Q: What does r2SCAN with HSE06 band edges give for the interface between PtW and a-SiO2 (remark: a learned potential made the glass; doubtful)?
A: The hole injection barrier is 4.538 eV.

Task: estimate the r2SCAN+rVV10 result for ZnTe (110)/CuInO2 (01-12).
Answer: work of separation per unit area 0.86 J/m^2, closest atomic contact across the interface 2.04 angstrom and dipole potential step across the interface 0.53 eV

Q: What does r2SCAN+rVV10 give for AlGa3N4 (010) [wurtzite (11-20)]/MgNb2O6 (100)?
A: The work of separation per unit area is 1.62 J/m^2, the closest atomic contact across the interface is 1.90 angstrom and the dipole potential step across the interface is 1.81 eV.

Q: What does r2SCAN+rVV10 with HSE06 band edges give for P63/mmc LiNbO2(0001) on C2/m Ga4GeO8(20-1)?
A: The hole barrier from LiNbO2 into Ga4GeO8 is 4.37 eV and the electron barrier from Ga4GeO8 into LiNbO2 is 2.48 eV.

Q: What does HSE06 + spin-orbit coupling give for the Ge/GaSb0.4375P0.5625 heterojunction (substrate: GaAs(110))?
A: The hole barrier from Ge into GaSb0.4375P0.5625 is 0.276 eV, the theoretical Eg(Ge) is 0.711 eV and the theoretical Eg(GaP0.5625Sb0.4375) is 1.209 eV.

Q: What does r2SCAN with HSE06 band edges give for WC on InGaP2(110) (remark: this method failed a lab check: a barrier's change between two contacts on one III–V crystal; this method failed a lab check: a barrier's change between two nitrides or other such compounds on Si or Ge)?
A: The electron injection barrier is 0.73 eV and the hole injection barrier is 1.00 eV.

Task: estimate the r2SCAN+rVV10 with HSE06 band edges result for ZrSe3 (001)/MgSe2 (110).
Answer: hole barrier from ZrSe3 into MgSe2 0.17 eV and electron barrier from MgSe2 into ZrSe3 -1.55 eV

Task: estimate the HSE06 result for Sn in place of Si at the interface of ScSi(010) on Si(001) (1.69×10¹⁴ per cm²) (remark: the Fermi level reaches a band edge; an idealized interface; the same calculation in r2SCAN failed its lab check).
Answer: electron barrier change due to interface doping, ΦBn(doped) − ΦBn(clean) 0.01 eV